Formula & Space group & Functional & Remark & Average electron effective mass [mₑ] \\
\hline
BaCaW$_{2}$O$_{8}$ & I$\bar{4}$ & PBEsol & doubtful & 2.01 \\